DFT results

amorphous In-Zn oxide (In:Zn = 5:1), In atom (bonded to 5 O; 3.27 Å from the defect) at interstitial H (charge -1; as H on metal; nearest metals In at 1.9 Å, In at 1.9 Å, In at 3.1 Å, In at 3.3 Å and Zn at 3.4 Å); LAK on r²SCAN geometries (remark: such values missed their lab check, which had only other elements; a learned potential made the glass; usually not the lowest form at this charge); ¹¹⁵In quadrupolar coupling constant C_Q 194 MHz
SiMe3(NHSiMe3) adsorbed on Si(100)-(2×1), with one F on each dimer atom, molecular adsorbate, areal density 0.85 nm⁻²; ωB97M-V//r²SCAN+rVV10 (remark: not checked against measurements); E_ads (negative for stable adsorption) -0.50 eV
Pca2₁ ZrO2 with Ca on 6.25% and Mo on 6.25% of the cation sites, fully relaxed, one Zr28Ca2Mo2O64 SQS, uniform shift-across (SA) switching path through Pbcm, O passing through the cation planes; LDA (remark: the same calculation in r2SCAN+rVV10 missed its lab check; real films switch at far lower fields); intrinsic coercive field for forward switching, from the steepest slope of the energy path 14.3 MV/cm; intrinsic coercive field from the maximum slope of the switching path, backward 14.4 MV/cm
adsorbate-free Ta(110), O atom (bonded to 3 Ta of the surface; one of 3 alike) of reacted RuO4 (split into ORu (on Ta) and 3 × O (on Ta)), areal coverage of 0.81 per square nanometer; r²SCAN ΔSCF on r²SCAN+rVV10 geometries (remark: its lab check passed, but had no case like this; other products may be lower); binding energy of the O 1s photoemission line (zero at the Fermi level, calibrated using one measured line) 530.54 eV